Calculated properties

Crystal & Symmetry & Case & Method & Remark & Result \\
\hline
Zn2Ga2S5 & P-3m1 & - & PET-OMAD-S+D3(BJ) (machine-learned potential) & - & bulk modulus B_0 55 GPa \\
GeSn5C2 & R3m & - & optPBE-vdW & - & formation enthalpy 0.52 eV atom⁻¹ \\
BeZn2SeTeS & Cm & - & DFT (PBEsol) & - & frequency of the lowest Γ-point optical mode (negative values denote imaginary frequencies) 45.28 cm^-1; mean high-frequency relative permittivity 7.210; directionally averaged long-wavelength refractive index 2.685 \\
LiPtAl2 & #225 & - & HISS & - & calculated E_g 0.00 eV \\
TaMoN2 & Pmm2 & - & HSE06 hybrid DFT & - & calculated E_g 0.00 eV \\
CuAu2 & #12 & - & EAM (force field) & without LO-TO splitting & highest Γ-point phonon frequency 168 cm^-1 \\
Ba2ScAsS3O3 & #42 & - & SevenNet-0 (machine-learned potential) & - & maximum zone-centre vibrational frequency of the computational cell 675.7 cm^-1 \\
SrAg2Te2 & #164 & - & PET-OMat-S (machine-learned potential) & - & frequency of the lowest Γ-point optical mode (negative values denote imaginary frequencies) 30.94 cm^-1 \\
Cd4MnSe2Te3 & #44 & - & r2SCAN meta-GGA & not the ground state & directional harmonic mean hole mass ⟨1/m_h*⟩⁻¹ 0.236 mₑ; largest local spin magnetic moment μ_spin 4.553 μB \\
BeHg2Zn2Se5 & #119 & +2.4% strain along [100], no Poisson relaxation & N12-SX & - & calculated smallest direct gap 1.256 eV \\
SrCuSi & #194 & - & HISS & doubtful: the average over energy may be far from the value at the Fermi level itself, and can even change the other way & N(E) within ~0.2 eV of E_F 0.369 states/eV per atom \\
ScGaCO & P63mc & - & DFT (PBEsol) & - & directional harmonic mean hole mass ⟨1/m_h*⟩⁻¹ 0.515 mₑ; G_H 108.8 GPa; Young's modulus (Voigt–Reuss–Hill average) 270.9 GPa; elastic stiffness coefficient c11 347.9 GPa; elastic stiffness coefficient c12 87.77 GPa \\
AuInTe4 & #12 & biaxially strained by +3% in the (001) plane & DFT (PBEsol) & - & N(E) within ~0.2 eV of E_F 0.575 states/eV per atom; energy difference ΔE with respect to the unstrained lattice 19.72 meV atom⁻¹; average in-plane stress (tensile positive) 3.417 GPa \\
Ca6Sn2NF & #225 & - & SevenNet-0 (machine-learned potential) & - & mean atomic volume 23.8 Å³/atom \\
AlBP2 & #156 & at p = 5 GPa & r2SCAN meta-GGA & - & volumetric strain -4.143 % \\
LaScO3 & #74 & - & HSE06 hybrid DFT & - & frequency of the lowest Γ-point optical mode (negative values denote imaginary frequencies) 72.59 cm^-1 \\
NaNiO2 & P21/c & +3% shear strain between [100] and [010] & HSE06 hybrid DFT & - & net magnetic moment μ 0.25 Bohr magnetons per atom \\
CaGa2Sb2O7 & #155 & - & DFT (PBEsol) & - & mean atomic volume 15.7 Å³/atom \\
K2TiTeO6 & Fm-3m & - & DFT (PBEsol) & - & ε_s 37.2 \\
PbGe2Te3 & #8 & biaxially strained by -1% in the (001) plane & r2SCAN meta-GGA & - & longest Te bond length in the first coordination shell 3.574 Å; perpendicular strain ε_⊥ along the (001) normal 1.032 % \\
Sc2AlN3 & #164 & - & rev-vdW-DF2 & - & bulk modulus B_0 215 GPa \\
Zr3N2 & #166 & at p = 4.5 GPa & DFT (PBEsol) & - & frequency of the lowest Γ-point optical mode (negative values denote imaginary frequencies) 96.25 cm^-1 \\
orthorhombic MgSiN2 & #33 & biaxially strained by +1.6% in the (001) plane & MS0 & - & mean atomic volume 10.8 Å³/atom \\
Ca2TiPbO6 & #225 & - & rSCAN & - & mean atomic volume 13.0 Å³/atom \\